{"formula": "Ta2RhNi8", "sg": "C2/m", "xc": "DFT (PBEsol)", "remark": "without LO-TO splitting", "highest-frequency Γ mode without LO–TO splitting [cm⁻¹]": 270}
{"formula": "AuK₅Cl₄", "sg": "C2/m, No. 12", "xc": "WC", "harmonic mean of the directional hole effective masses [m₀]": 2.009}
{"formula": "HgZnAs₂P₂", "sg": "C2, No. 5", "case": "ordered, space group C2, 50% unlike pairs", "xc": "r2SCAN meta-GGA", "DOS within ~0.4 eV of E_F [states/eV per atom]": 0.056}
{"formula": "Ag₃K₂FrSb₂", "sg": "R3̄m, No. 166", "xc": "MS1", "remark": "doubtful: it includes the strain energy of another functional's geometry", "heat of formation [eV atom⁻¹]": -0.38}
{"formula": "MnRhNiAl", "sg": "Pmmm", "xc": "DFT-LDA", "min. optical phonon freq. at Γ (imag. as negative) [cm⁻¹]": 167.9}
{"formula": "RhMn₄La₂B₄", "sg": "Fmmm, No. 69", "xc": "PBEsol+SOC", "magnetic moment [Bohr magnetons per atom]": 0.52}
{"formula": "YTi2Co2", "sg": "I4/mmm", "xc": "DFT (PBEsol)", "cell volume per atom [Å³/atom]": 16.3}
{"formula": "MnPt2Co3", "sg": "C2/m", "case": "+1.5% uniaxial strain along [010]", "xc": "PBEsol+DMFT", "maximum long-time d-shell magnetic moment in the paramagnetic phase [μ_B]": 3.260, "largest instantaneous d-electron local moment [μ_B]": 3.506}
{"formula": "Hf₂MnIn₂S₆", "sg": "C2/m, No. 12", "xc": "MACE-MPA-0 (machine-learned potential)", "bulk modulus K [GPa]": 30}
{"formula": "VZnCd2Sn3", "sg": "C2/m", "xc": "DFT (PBEsol)", "remark": "not the ground state", "theoretical density [g/cm^3]": 7.545, "average nearest-neighbor distance [Å]": 2.935, "unit-cell edge length a [Å]": 9.759, "b [Å]": 6.536, "lattice constant c [Å]": 5.869, "lattice angle β of the conventional cell [deg]": 124.9}
{"formula": "AuCu3-type In₃U", "xc": "MACE-MPA-0 (machine-learned potential)", "remark": "not the ground state", "bulk modulus K [GPa]": 66}
{"formula": "TiHf₃Se₈", "sg": "R3̄m, No. 166", "case": "at 1.5 gigapascals", "xc": "r2SCAN+D3(BJ)", "volumetric strain [%]": -4.118}
{"formula": "AuCdF₅", "sg": "P1̄, No. 2", "xc": "SevenNet-0 (machine-learned potential)", "cell volume per atom [Å³/atom]": 17.6}
{"formula": "Al₂PtCo", "sg": "P2₁, No. 4", "case": "uniaxial strain ε = -1.5% along [100]", "xc": "HSE06 hybrid DFT", "remark": "doubtful", "cell volume per atom [Å³/atom]": 13.5}
{"formula": "PtZrO₄", "sg": "I4₁md, No. 109", "xc": "r2SCAN meta-GGA", "electron band mass [m₀]": 1.16}
{"formula": "TiTaBa₂O₆", "sg": "P4/mmm, No. 123", "xc": "MS-PBEl", "heat of formation [eV atom⁻¹]": -2.99}
{"formula": "IrMo₃Ta₄", "sg": "Pmmm, No. 47", "case": "biaxial ε_∥ = +0.8%, (001) plane", "xc": "HSE06 hybrid DFT", "DOS within ~0.2 eV of E_F [states/eV per atom]": 0.471, "strain energy per atom [meV per atom]": 2.732, "average in-plane normal stress (+ tensile, − compressive) [GPa]": 2.986}
{"formula": "Na3MoO4", "sg": "I-42m", "xc": "PBEsol+DMFT", "maximum long-time d-shell magnetic moment in the paramagnetic phase [μ_B]": 0.799, "largest instantaneous d-electron local moment [μ_B]": 1.633}
{"formula": "CuSrBaO₂F₂", "sg": "Cmcm, No. 63", "xc": "r2SCAN-L", "remark": "doubtful: it includes the strain energy of another functional's geometry", "heat of formation [eV atom⁻¹]": -2.75}
{"formula": "Sc6Mn3AlGa2C3", "sg": "C2/m", "xc": "DFT (PBEsol)", "DOS within ~0.4 eV of E_F [states/eV per atom]": 0.453}
{"formula": "Ti₂YAs₃", "sg": "I4/mmm, No. 139", "xc": "r2SCAN meta-GGA", "cell volume per atom [Å³/atom]": 19.8}
{"formula": "PbAg₇", "sg": "Fm3̄m, No. 225", "xc": "SevenNet-0 (machine-learned potential)", "bulk modulus K [GPa]": 75}
{"formula": "Zn₂Hg₃Se₅", "sg": "Cm, No. 8", "xc": "HSE06 hybrid DFT", "calculated band gap [eV]": 0.65}
{"formula": "skippenite (Bi2Se2Te)", "sg": "R-3m", "xc": "DFT-LDA", "median photon energy of the optical transitions [eV]": 2.135}